{"compound": "Si-terminated MnP-type RhSi(011) with one Si atom replaced by Cl at a depth of 1.4 Å", "system": "axes b < a < c", "method": "RPBE on rescaled rev-vdW-DF2 geometries", "remark": "the same calculation in rev-vdW-DF2 missed its lab check on pure metals; metastable, as the impurity lies over 1 eV lower away from the site", "Cl-for-Si substitutional energy with μ(Cl) = E(HCl, gas) − ½E(H2, gas) and μ(Si) = E(solid Si) per atom [eV]": 3.65, "segregation energy relative to the equivalent site 4.2 Å below the surface (negative if this site is favored) [eV]": -0.32}
{"compound": "the first intermediate in the aqueous cleavage of the Si-O bond of Si(OH)3-OSn(OH)3 (a cluster model of a silicate of Sn) by HF2⁻", "system": "3 further explicit waters, etchant at 1 mol/L, associative path; at this point: adduct", "method": "ωB97M-V/SMD//B3LYP-D4", "Wiberg bond order between the central Si and the leaving O": 0.74, "q_IAO(central Si) [e]": 1.88, "net atomic charge of the leaving O from IAO population analysis [e]": -1.05, "Wiberg bond index of the newly formed Si–F bond": 0.42}